DFT results

formula	symmetry	case	functional	result
Fe1 Ga4 In1	I4/mcm, tetragonal	-	PBEsol+DMFT	largest long-lived d-shell local moment in the paramagnetic state 0.899 μ_B; largest instantaneous d-shell magnetic moment 1.903 μ_B; mass enhancement m*/m 1.723
Mg3 Se4 Sn1(100) surface	I-42m, tetragonal	6.1 Å slab	DFT-r2SCAN	electron affinity 4.16 eV
magnesium boronitride (Mg3BN3)	P63/mmc, hexagonal	lutetium dopant on a magnesium site (4-fold site), substitution level 1/24	PBE0	calculated maximum gap around the Fermi energy 1.907 eV; calculated occupied-unoccupied gap 0.000 eV
Co3 Fe2 Pd3(11-20) surface	P3m1, trigonal	5.3 Å slab	DFT-r2SCAN	WF 4.48 eV